{"compound": "the gas-phase ligand exchange YCp3 + Al(CH3)3 → Y(CH3)Cp2 + Al(CH3)2Cp", "method": "ωB97X-D3(BJ)", "Y–C bond distance (reacting bond, first reactant) [Å]": 2.64, "Mayer bond order in reactant 1 of the Y–C bond involved in the reaction": 1.49, "atomic charge of Y in the first reactant from Hirshfeld population analysis [e]": 0.56, "Al–C bond length (reacting bond, second reactant) [Å]": 1.96, "Mayer bond index for the Al-C bond that reacts in the second reactant": 1.05, "Hirshfeld charge at the Al center of the second reactant [e]": 0.59}